Simulation summary

At the r2SCAN+U level, FeHoTeO6 (P-31c, #163) shows a sizes of spin moments without 4f moments (with spin-orbit coupling, Fe) of 4.06 μB. According to r2SCAN+rVV10, Rb3Ho3PaS8 (R-3m) has a sizes of spin moments without 4f moments (with spin-orbit coupling, Pa) of 0.88 μB. At the r2SCAN+U level, Ba2NdWO6 (C2/m) shows a sizes of spin moments without 4f moments (with spin-orbit coupling, W) of 0.40 μB. According to r2SCAN+rVV10, Nd2Sb (I4/mmm, #139) has a sizes of spin moments without 4f moments (with spin-orbit coupling, Nd) of 0.21 μB and a net spin moment without 4f moments (with spin-orbit coupling) of 0.86 μB per formula unit.